Computed values

Compound & Space group & Theory & Result \\
\hline
KAcO$_2$ & R$\bar{3}$m, #166 & a calculation of effective masses (r2SCAN on HSE06's structure, without spin-orbit coupling) & mean hole mass in r2SCAN 2.00 mₑ; density-of-states mass of the electrons 0.40 mₑ; electron mass in the lightest direction 0.39 mₑ; electron mass in the heaviest direction 0.44 mₑ; electrons' distance to the next band at their edge 2.90 eV; density-of-states mass of the holes 5.60 mₑ \\
LuAgSe$_2$ & R$\bar{3}$m, #166 & a calculation of effective masses (r2SCAN on HSE06's structure, without spin-orbit coupling) & mean hole mass in r2SCAN 0.40 mₑ; density-of-states mass of the electrons 1.88 mₑ; electron mass in the lightest direction 0.79 mₑ; electron mass in the heaviest direction 0.99 mₑ; electrons' distance to the next band at their edge 0.44 eV; density-of-states mass of the holes 0.88 mₑ \\
Rb2TlH3S3 & Cm & a calculation of effective masses (r2SCAN on HSE06's structure, without spin-orbit coupling) & mean hole mass in r2SCAN 0.69 mₑ; density-of-states mass of the electrons 0.93 mₑ; electron mass in the lightest direction 0.33 mₑ; electron mass in the heaviest direction 17.54 mₑ; electrons' distance to the next band at their edge 1.17 eV; density-of-states mass of the holes 1.51 mₑ \\
Ba$_2$HfPoO$_6$ & Fm$\bar{3}$m, #225 & a calculation of effective masses (r2SCAN on HSE06's structure, without spin-orbit coupling) & mean hole mass in r2SCAN 0.44 mₑ; density-of-states mass of the electrons 3.41 mₑ; electron mass in the lightest direction 1.04 mₑ; electron mass in the heaviest direction 1.04 mₑ; electrons' distance to the next band at their edge 0.26 eV; density-of-states mass of the holes 1.06 mₑ \\
Pb$_2$MgTeO$_6$ & R$\bar{3}$, #148 & a calculation of effective masses (r2SCAN on HSE06's structure, without spin-orbit coupling) & mean hole mass in r2SCAN 1.42 mₑ; density-of-states mass of the electrons 0.62 mₑ; electron mass in the lightest direction 0.55 mₑ; electron mass in the heaviest direction 0.68 mₑ; electrons' distance to the next band at their edge 3.78 eV; density-of-states mass of the holes 4.59 mₑ \\
hexagonal lithium antimonide & - & a calculation of effective masses (r2SCAN on HSE06's structure, without spin-orbit coupling) & mean hole mass in r2SCAN 0.76 mₑ; density-of-states mass of the electrons 0.47 mₑ; electron mass in the lightest direction 0.24 mₑ; electron mass in the heaviest direction 0.34 mₑ; electrons' distance to the next band at their edge 4.19 eV; density-of-states mass of the holes 1.45 mₑ \\
Rb$_2$Al$_2$Sb$_2$O$_7$ & P$\bar{3}$m1, #164 & a calculation of effective masses (r2SCAN on HSE06's structure, without spin-orbit coupling) & mean hole mass in r2SCAN 5.29 mₑ; density-of-states mass of the electrons 1.22 mₑ; electron mass in the lightest direction 0.63 mₑ; electron mass in the heaviest direction 1.32 mₑ; electrons' distance to the next band at their edge 1.56 eV; density-of-states mass of the holes 12.03 mₑ \\
GaS (gallium(II) sulfide) & Pnnm, #58 & a calculation of effective masses (r2SCAN on HSE06's structure, without spin-orbit coupling) & mean hole mass in r2SCAN 0.87 mₑ; density-of-states mass of the electrons 1.95 mₑ; electron mass in the lightest direction 0.48 mₑ; electron mass in the heaviest direction 1.09 mₑ; electrons' distance to the next band at their edge 0.26 eV; density-of-states mass of the holes 1.52 mₑ \\
ordered In$_{0.5}$Al$_{0.5}$O & P2$_1$3, #198 & a calculation of effective masses (r2SCAN on HSE06's structure, without spin-orbit coupling) & mean hole mass in r2SCAN 0.37 mₑ; density-of-states mass of the electrons 4.46 mₑ; electron mass in the lightest direction 0.80 mₑ; electron mass in the heaviest direction 0.80 mₑ; electrons' distance to the next band at their edge 0.24 eV; density-of-states mass of the holes 0.36 mₑ \\
HfSnN2 & P4/nmm & a calculation of effective masses (r2SCAN on HSE06's structure, without spin-orbit coupling) & mean hole mass in r2SCAN 0.22 mₑ; density-of-states mass of the electrons 0.57 mₑ; electron mass in the lightest direction 0.14 mₑ; electron mass in the heaviest direction 0.57 mₑ; electrons' distance to the next band at their edge 1.51 eV; density-of-states mass of the holes 0.75 mₑ \\
ordered Ga$_{0.25}$Al$_{0.75}$N & Pm, #6 & a calculation of effective masses (r2SCAN on HSE06's structure, without spin-orbit coupling) & mean hole mass in r2SCAN 1.68 mₑ; density-of-states mass of the electrons 0.29 mₑ; electron mass in the lightest direction 0.29 mₑ; electron mass in the heaviest direction 0.31 mₑ; electrons' distance to the next band at their edge 2.08 eV; density-of-states mass of the holes 2.67 mₑ \\
ordered Ba$_{0.5}$Sr$_{0.5}$O & Pmmn, #59 & a calculation of effective masses (r2SCAN on HSE06's structure, without spin-orbit coupling) & mean hole mass in r2SCAN 1.02 mₑ; density-of-states mass of the electrons 0.70 mₑ; electron mass in the lightest direction 0.41 mₑ; electron mass in the heaviest direction 0.85 mₑ; electrons' distance to the next band at their edge 1.45 eV; density-of-states mass of the holes 4.68 mₑ \\
BaSrTiO$_4$ & I4mm, #107 & a calculation of effective masses (r2SCAN on HSE06's structure, without spin-orbit coupling) & mean hole mass in r2SCAN 2.06 mₑ; density-of-states mass of the electrons 2.00 mₑ; electron mass in the lightest direction 0.47 mₑ; electrons' distance to the next band at their edge 0.93 eV; density-of-states mass of the holes 6.40 mₑ; hole mass in the lightest direction 1.51 mₑ \\
cubic HgO$_4$Sc$_2$ & No. 227 & a calculation of effective masses (r2SCAN on HSE06's structure, without spin-orbit coupling) & mean hole mass in r2SCAN 1.51 mₑ; density-of-states mass of the electrons 0.29 mₑ; electron mass in the lightest direction 0.30 mₑ; electron mass in the heaviest direction 0.30 mₑ; electrons' distance to the next band at their edge 2.27 eV; density-of-states mass of the holes 5.40 mₑ \\
TlHS & I4/m, #87 & a calculation of effective masses (r2SCAN on HSE06's structure, without spin-orbit coupling) & mean hole mass in r2SCAN 0.48 mₑ; density-of-states mass of the electrons 0.62 mₑ; electron mass in the lightest direction 0.35 mₑ; electron mass in the heaviest direction 0.42 mₑ; electrons' distance to the next band at their edge 0.00 eV; density-of-states mass of the holes 0.50 mₑ \\
Li3AuSe2 & Ibam & a calculation of effective masses (r2SCAN on HSE06's structure, without spin-orbit coupling) & mean hole mass in r2SCAN 0.78 mₑ; density-of-states mass of the electrons 0.62 mₑ; electron mass in the lightest direction 0.39 mₑ; electron mass in the heaviest direction 0.54 mₑ; electrons' distance to the next band at their edge 0.50 eV; density-of-states mass of the holes 1.21 mₑ \\
CaHgO$_2$ & R$\bar{3}$m, #166 & a calculation of effective masses (r2SCAN on HSE06's structure, without spin-orbit coupling) & mean hole mass in r2SCAN 1.56 mₑ; density-of-states mass of the electrons 0.80 mₑ; electron mass in the lightest direction 0.36 mₑ; electron mass in the heaviest direction 1.05 mₑ; electrons' distance to the next band at their edge 3.78 eV; density-of-states mass of the holes 2.82 mₑ \\
K2Pb2O3 & R32 & a calculation of effective masses (r2SCAN on HSE06's structure, without spin-orbit coupling) & mean hole mass in r2SCAN 0.47 mₑ; density-of-states mass of the electrons 0.81 mₑ; electron mass in the lightest direction 0.51 mₑ; electron mass in the heaviest direction 0.75 mₑ; electrons' distance to the next band at their edge 0.33 eV; density-of-states mass of the holes 0.47 mₑ \\
KCuO & Cmcm, #63 & a calculation of effective masses (r2SCAN on HSE06's structure, without spin-orbit coupling) & mean hole mass in r2SCAN 1.02 mₑ; density-of-states mass of the electrons 2.79 mₑ; electron mass in the lightest direction 0.91 mₑ; electron mass in the heaviest direction 2.90 mₑ; electrons' distance to the next band at their edge 1.09 eV; density-of-states mass of the holes 9.64 mₑ \\
Al$_3$PS$_3$ & Pmm2, #25 & a calculation of effective masses (r2SCAN on HSE06's structure, without spin-orbit coupling) & mean hole mass in r2SCAN 1.37 mₑ; density-of-states mass of the electrons 0.47 mₑ; electron mass in the lightest direction 0.22 mₑ; electron mass in the heaviest direction 0.80 mₑ; electrons' distance to the next band at their edge 0.97 eV; density-of-states mass of the holes 4.13 mₑ \\
Sr$_2$HgWO$_6$ & Fm$\bar{3}$m, #225 & a calculation of effective masses (r2SCAN on HSE06's structure, without spin-orbit coupling) & mean hole mass in r2SCAN 0.60 mₑ; density-of-states mass of the electrons 7.68 mₑ; electron mass in the lightest direction 2.93 mₑ; electron mass in the heaviest direction 2.93 mₑ; electrons' distance to the next band at their edge 0.04 eV; density-of-states mass of the holes 7.15 mₑ \\
perovskite strontium germanate & - & a calculation of effective masses (r2SCAN on HSE06's structure, without spin-orbit coupling) & mean hole mass in r2SCAN 1.71 mₑ; density-of-states mass of the electrons 0.19 mₑ; electron mass in the lightest direction 0.19 mₑ; electron mass in the heaviest direction 0.19 mₑ; electrons' distance to the next band at their edge 5.00 eV; density-of-states mass of the holes 4.73 mₑ \\
SnTa$_2$O$_6$ & P$\bar{3}$1m, #162 & a calculation of effective masses (r2SCAN on HSE06's structure, without spin-orbit coupling) & mean hole mass in r2SCAN 0.63 mₑ; density-of-states mass of the electrons 3.10 mₑ; electron mass in the lightest direction 0.80 mₑ; electron mass in the heaviest direction 1.18 mₑ; electrons' distance to the next band at their edge 0.81 eV; density-of-states mass of the holes 0.62 mₑ \\
BaHfN$_2$ & P4/nmm, #129 & a calculation of effective masses (r2SCAN on HSE06's structure, without spin-orbit coupling) & mean hole mass in r2SCAN 0.79 mₑ; density-of-states mass of the electrons 1.04 mₑ; electron mass in the lightest direction 0.23 mₑ; electron mass in the heaviest direction 24.51 mₑ; electrons' distance to the next band at their edge 0.05 eV; density-of-states mass of the holes 3.02 mₑ \\